Simulation summary

Nb3W5 [I-4m2]; PET-OMAD-S (machine-learned potential); G_VRH 83.68 GPa; isotropic Young's modulus in the Voigt–Reuss–Hill (VRH) scheme 224.7 GPa; elastic tensor component C11 347.3 GPa; elastic tensor component C12 188.9 GPa; elastic tensor component C13 177.5 GPa; elastic tensor component C33 354.5 GPa
cubic perovskite SrFeO3 [Pm-3m]; DFT (LDA); mean atomic volume 10.5 Å³ per atom
Mg₂HgZn₅Se₈ [P3m1], +3% [112̄0] uniaxial strain; SevenNet-0 (machine-learned potential); strain energy Es 3.364 meV atom⁻¹; longitudinal stress in uniaxial tension (+) or compression (−) 1.442 GPa
MgRh₂O₆ [P3̄1m]; hybrid DFT (HSE06); minimum optical phonon frequency ω_min at the Γ point (imaginary modes negative) 166.0 cm-1
TiRu₂RhAl₂ [P2/m]; DFT-PBEsol; density of states within about 0.4 eV of the Fermi energy 0.453 states/eV per atom
Ba₂YZrO₆ [C2/m], -1.2% biaxial strain parallel to (001); MACE-MPA-0 (machine-learned potential); minimum optical phonon frequency ω_min at the Γ point (imaginary modes negative) 32.75 cm-1
MgY2Ag [Fm-3m]; AM05; density of states within about 0.2 eV of the Fermi energy 1.214 states/eV per atom; Fermi velocity averaged over the Fermi surface 2.452 10⁵ m/s
Cd₃Zn₃SeTe₅ [P3m1]; r2SCAN0; calculated min. direct gap 2.115 eV